According to r²SCAN, TaZn (Cmme) has a 450 nm reflectance of 48 %, a 550 nm reflectance of 55 %, a 633 nm reflectance of 56 % and a 650 nm reflectance of 56 %.